Within rev-vdW-DF2, the band of the O-H stretch of OH bonded to two La (one mode per cell) at the reacting site after the step O-H* + MoO2Cl2 → O-MoO2Cl* + HCl on hydroxylated hexagonal La2O3(0001), with 10.0 OH per nm² (1.2 nm² cell) (remark: such values missed their lab check in r2SCAN+rVV10; one of several forms of this termination; the product may have lower forms) is found to have a harmonic wavenumber of 3683 cm-1.
the reaction Co(tmeda)Cl2* → Co(CH3N(CH2)CH2CH2N(CH3)CH3)Cl2* + H* on Si-terminated CoSi2(111) precovered with 2.7 N(CH3)2 per nm² (1.49 nm² cell, tmeda: tetramethylethylenediamine) was studied in rev-vdW-DF2 (remark: this method missed its lab check on clean surfaces' barriers; the clean surface was searched harder than the layer; it binds differently on the clean surface; further bonds break past the saddle), where its energy of the transition state less that on the clean surface, both relative to the gas equals 1.20 eV.
The O interstitial next to a N substitutional in diamond-cubic Ge (space group Fd$\bar{3}$m) (at the measured lattice, charge 0, spin 1/2, about C1 symmetry, nucleus: O with 2 Ge at 1.77 to 1.80 Å, part of the defect, 3.48 Å from the atom with the most spin) was studied in r2SCAN on HSE06 geometries, where its quadrupole coupling eQVzz/h of ¹⁷O equals -6.53 MHz and its net spin on the atom (in its Voronoi cell) equals 0.008 electrons.
low-density amorphous InGaZnO$_4$ (5.53 g/cm³) with one O atom replaced by Cl (original site bonds O–Ga 1.85 Å, O–Zn 1.93 Å, O–In 2.14 Å, E$_F$ = E$_{CBM}$, chemical potentials from ½Cl$_2$ and ½O$_2$) was studied in HISS (remark: a learned potential made the glass; not checked against measurements; one site in one model; includes a lasting rearrangement of the glass), where its formation energy (charge +1) equals 1.36 eV.
The etch step COF2(g) → COF (on 1 Cu and 1 O) + F (on 2 Cu), with the surface's Cu-Cu formed, and Cu-Cu, Cu-Cu, Cu-O and Cu-O parted (COF2 breaking its C-F bond) on unpassivated Cu$_2$O(111) surface (1.24 nm² surface cell) was studied in r2SCAN+rVV10 (remark: the reference surface relaxed to a lower form; the saddle covers only a later part of the step; the surface is metastable, as it has a lower form), where its Bader charge of the reacting Cu atom at the transition state equals 0.52 e, its Bader charge of the reacting O atom at the transition state equals -1.15 e, its Bader charge of the reacting C atom at the transition state equals 2.33 e and its Bader charge of the reacting F atom at the transition state equals -0.64 e.
The band of the O-H stretch of OH bonded to Hf (one mode per cell) at the reacting site before the step O-H* + AlMe3 → O-AlMe2* + CH4 on hydroxylated monoclinic HfO2(-111), with 2.3 terminal OH and 2.3 bridging OH per nm² (1.3 nm² cell) was studied in rev-vdW-DF2, where its mean length of the stretching bonds equals 0.972 Å.
Within ωB97M-V/SMD//B3LYP-D4, the aqueous cleavage of the Sn-O bond of Sn(CH3)(OH)2-OSn(OH)2CH3 (a cluster model of a tin-oxo resist) by two HF (3 additional explicit water molecules, 1 M preassociated etchant, incoming ligand binds to the metal first) (remark: this method missed its lab check; includes the metal's uptake of water; the metal may hold too few waters; forms with a further bridge, which can be much lower, were left out) is found to have an electronic energy of the first transition state relative to the separated reactants (Sn-F forms and H transfer) of -92.6 kJ/mol, an electronic energy of the first intermediate relative to the separated reactants (with the bond whole and a new group other than water on the metal) of -133.7 kJ/mol, an electronic energy of the second transition state relative to the separated reactants (Sn-F forms and H transfer) of -122.5 kJ/mol, an electronic energy of the second intermediate relative to the separated reactants (with the bond whole and a new group other than water on the metal) of -164.1 kJ/mol and an electronic energy of the third transition state relative to the separated reactants (Sn-O breaks) of -134.0 kJ/mol.
Within HISS, a Ga substitutional next to a B substitutional in diamond cubic Si (space group Fd$\bar{3}$m) (overall spin moment 0 μB when the defect charge is 0, 1 μB when it is -1) (remark: the spin is unsure; such barriers missed their lab check, and real ones can be far lower) is found to have a Marcus capture barrier (hole capture at charge -1) of 0.00 eV.
H impurity at the fcc Ir Σ9 (221)[1$\bar{1}$0] symmetric tilt GB (interstitial dopant, areal concentration 1.13×10¹⁸ m⁻²) was studied in PBEsol + SOC + Landauer transport (remark: the same calculation in r2SCAN missed its lab check on pure metals' clean boundaries; may not be converged), where its specific resistance added to the clean boundary's equals 0.011 fΩ m², its specific resistance equals 0.683 fΩ m², its mean electron reflection probability equals 56.1 % and its Landauer conductance per area equals 0.8214 ×10¹⁵ S/m².
Within LC-ωPBE-D3(BJ)/SMD//B3LYP-D4, the aqueous SiF$_3$-OSi(OH)$_3$ + F⁻ reaction (Si–O cleavage, SiO$_2$ cluster model) (2 additional explicit water molecules, 1 M etchant, associative mechanism) (remark: this method missed its lab check) is found to have a Gibbs energy barrier at 25 °C (largest rise from the reactants or any minimum reached first) of 43.1 kJ/mol and a log10 of the Eyring rate per bond in s⁻¹ (25 °C, 1 mol/L of etchant) of 5.2.
An O atom (bonded to 3 In; 2.11 Å from the defect) at an O vacancy (charge +2; the missing O was bonded to 2 In and 1 Zn; nearest metals Zn at 1.7 Å, In at 2.5 Å, In at 2.6 Å, In at 3.4 Å and In at 3.5 Å) in amorphous In-Ga-Zn-O (In:Ga:Zn = 10:1:1) was studied in r2SCAN (remark: such values missed their lab check; a learned potential made the glass), where its quadrupole coupling C_Q of ¹⁷O equals -3.25 MHz and its field-gradient asymmetry η equals 0.79.
Within PBEsol, monoclinic (P21/c) HfO2 with Pr on 18.8% of the cation sites and compensating vacancies on 4.69% of the O sites (stress-free, one quasi-random Hf26Pr6O61 cell) (remark: not checked against measurements) is found to have a shortest edge of the pseudocubic cell of 5.198 Å, a middle edge of the pseudocubic cell of 5.243 Å and a longest edge of the pseudocubic cell of 5.328 Å.
Randomly placed Si vacancies in Ni2Si (space group Pnma) (12.0 per 100 lattice sites, or 36% of the Si sites, begun with parallel moments) was studied in PBEsol (remark: the lattice partly rebuilt itself on relaxing; not fully relaxed), where its typical distance from Si to the nearest Si equals 3.01 Å, its typical distance from Si to the nearest Ni equals 2.23 Å and its typical distance from Ni to the nearest Ni equals 2.39 Å.
An O atom (bonded to 3 In; 3.05 Å from the defect) at an O vacancy holding one H (charge +1; as H on metal; the missing O was bonded to 4 In; nearest metals In at 2.0 Å, In at 2.3 Å, In at 2.4 Å, In at 2.8 Å and In at 4.0 Å) in amorphous In2O3 was studied in r2SCAN (remark: such values missed their lab check; a learned potential made the glass), where its quadrupole coupling C_Q of ¹⁷O equals 3.93 MHz and its field-gradient asymmetry η equals 0.50.
An O atom (of a hydroxyl; neighbours Ga at 1.97 Å (which has 5 O), In at 2.13 Å (4 O), In at 2.60 Å (6 O); H at 0.988 Å; 0.99 Å from the defect) at interstitial H (charge +1; as a hydroxyl; nearest metals Ga at 2.5 Å, In at 2.6 Å, In at 2.9 Å, In at 3.0 Å and In at 3.1 Å) in amorphous In-Ga oxide (In:Ga = 3:1) was studied in LAK with a full core hole on r2SCAN geometries (remark: such values missed their lab check; a learned potential made the glass), where its shift of the onset of the O K-edge absorption (relative to the same atom without the defect) equals 2.35 eV and its shift of the centroid of the O K-edge absorption (relative to the same atom without the defect) equals 0.99 eV.
Within DD-PBE0 on HSE06 geometries, In on Ga's site next to a vacancy of N in wurtzite GaN (space group P63mc) (charge +2, spin 1/2, about Cs symmetry, nucleus: Ga with 3 N at 1.88 Å, 3.38 Å from the atom with the most spin) is found to have a quadrupole coupling eQVzz/h of ⁶⁹Ga of 96.7 MHz and a net spin on the atom (in its Voronoi cell) of 0.083 electrons.
Within BEEF-vdW on rev-vdW-DF2 geometries, an ordered monolayer of the thiol C8H18S (R-SH → RS* + H*, R = octyl, H* on a surface anion) on rutile GeO$_2$, clean (110) surface (4.2 molecules/nm², 3 per cell) (remark: not checked against measurements; sensitive to the slab's thickness; not every molecule is bonded to the surface; protons moved, so the layer isn't quite the equation's product) is found to have a reaction energy per molecule (from the uncoated surface and the gas, negative if favourable) of -1.36 eV.
the reactant complex of the gas-phase protolysis Cu(P(CH3)3)(acac) + HCOOH → Cu(P(CH3)3)(HCOO) + Hacac (singlet; Hacac: acetylacetone (enol), acac: acetylacetonate) was studied in ωB97X-D3(BJ), where its Cu-O distance (bond that the reaction breaks) equals 2.01 Å, its Cu-O Mayer bond order (bond that the reaction breaks) equals 0.70, its H-O distance (bond that the reaction breaks) equals 1.02 Å, its H-O Mayer bond order (bond that the reaction breaks) equals 0.88, its Cu-O distance (bond that the reaction forms) equals 3.58 Å and its Cu-O Mayer bond order (bond that the reaction forms) equals 0.00.
Within r2SCAN+rVV10, a surface Mo atom (bonded to 10 Mo, and to Cl of the adsorbate; level with the adsorbate-free surface's top heavy atom; one of 2 alike) beside intact adsorbed AlMeCl2 on clean Mo(110) (surface coverage 0.89 nm⁻²) (remark: at best metastable, as a reacted form is lower) is found to have a shortest bond length Mo-Mo of 2.67 Å, a longest bond length Mo-Mo of 3.21 Å and a bond length Mo-Cl (to the adsorbate) of 2.57 Å.
A Ti-on-Zr substitution next to a Ca-on-Zr substitution in m-ZrO$_2$ (charge -1, spin 1/2, about C1 symmetry, nucleus: O with 3 Zr at 2.06 to 2.15 Å, 2.74 Å from the atom with the most spin) was studied in HSE06 (remark: this charge is never the stable one), where its principal ¹⁷O hyperfine value (smallest in size) equals -0.47 MHz, its principal ¹⁷O hyperfine value (middle in size) equals -0.60 MHz, its principal ¹⁷O hyperfine value (largest in size) equals -11.1 MHz and its core-polarization part of the isotropic ¹⁷O hyperfine coupling equals 2.75 MHz.
Within LAK, Al_Si in an amorphous HfO$_2$/amorphous SiO$_2$ stack between TiN(001) electrodes with 1.7 excess O per nm² (9.9 Å from the electrode's outer plane at interface 2 (with the amorphous SiO2) and 0.9 Å from the boundary between the oxides, in the amorphous SiO2, at a site bonded to 4 O, 8.6×10¹³ per cm²) (remark: one site in one model; includes a wider rearrangement of the stack; a lone defect's would differ; not checked against measurements) is found to have a formation energy at the electrode's Fermi level (against fcc Al and Si) of -2.33 eV.
Within harmonic transition-state theory on RPBE//rev-vdW-DF2, the reaction Sc(acac)3* → Sc(CH3C(O)CHC(CH2)O)(acac)2* + H* on Al/Sc-terminated Al3Sc(111) precovered with 15.3 Al per nm² (2.03 nm² cell, acac: acetylacetonate) (remark: the surface itself rearranges; the layer rearranges into a higher form than its reference, and a lower one may exist; may be too fast, as any rise to the separated fragments isn't counted) is found to have a log10 of the reaction probability per collision from the gas (300 °C) of -23.8.
gaseous Mo(CO)5 (name: pentacarbonylmolybdenum) was studied in B2GP-PLYP-D3(BJ)//ωB97X-D3(BJ) (remark: this method's mean absolute error is over its lab check's limit), where its adiabatic electron affinity equals 1.96 eV.
The etch step (*Si)SiH3 + *Ge-H → *Si-*Ge + SiH4(g) (SiH4 leaving, with a neighbour's H; once the site has reacted with 2 H2) on Si0.5Ge0.5(100)-(2×1), with one H on each dimer atom (at the Si that starts bonded to H at 1.48, H at 1.49, H at 1.49 and Si at 2.35 Å, whose 2.35 Å bond breaks, 1.22 nm² cell) was studied in RPBE//r2SCAN+rVV10 (remark: not checked against measurements; may include the relief of strain in an etched pit; one random arrangement of the alloy), where its reaction energy (to the adsorbed products, before desorption) equals 1.48 eV.